Q: What does DFT-HSE06 give for interstitial Hf in monoclinic HfO2 (P21/c) (charge +3, spin 1/2, about C1 symmetry, nucleus: Hf with 7 O at 2.00 to 2.33 Å and 1 Hf at 2.56 Å, 2.56 Å from the atom with the most spin)?
A: The net spin on the atom (in its Voronoi cell) is 0.306 electrons, the net s spin on the atom (in its PAW sphere) is 0.003 electrons, the net p spin on the atom (in its PAW sphere) is 0.007 electrons and the net d spin on the atom (in its PAW sphere) is 0.288 electrons.

Q: What does DFT-HSE06 give for Ga at a substitutional site paired with Fe in an interstitial position (Ga_Si–Feᵢ) in silicon (Si) (charge 0, spin 3/2, about C3v symmetry, nucleus: Si with 4 Si at 2.35 to 2.36 Å, 4.58 Å from the atom with the most spin, mean of 3 alike)?
A: The net spin on the atom (in its Voronoi cell) is 0.005 electrons, the net s spin on the atom (in its PAW sphere) is 0.001 electrons and the net p spin on the atom (in its PAW sphere) is 0.003 electrons.

Q: What does DD-PBE0 on HSE06 geometries give for antisite Si on the C sublattice (Si_C) in 4H-silicon carbide (P6₃mc, No. 186) (4H polytype, charge +1, spin 1/2, on the quasi-cubic site of C, about C1 symmetry, nucleus: Si with 4 Si at 2.16 to 2.22 Å, part of the defect and with the most spin)?
A: The net spin on the atom (in its Voronoi cell) is 0.233 electrons.

Task: estimate the DFT-HSE06 result for substitutional Sb on the N site (Sb_N) in beta-silicon nitride (P6₃/m, No. 176) (charge -1, spin 1/2, on the N site with 3 Si at a mean 1.74 Å, about Cs symmetry, nucleus: Si with 4 N at 1.73 to 1.74 Å, 4.59 Å from the atom with the most spin) (remark: this charge is never the stable one).
Answer: net spin on the atom (in its Voronoi cell) 0.018 electrons, net s spin on the atom (in its PAW sphere) 0.006 electrons, net p spin on the atom (in its PAW sphere) 0.009 electrons and net d spin on the atom (in its PAW sphere) 0.002 electrons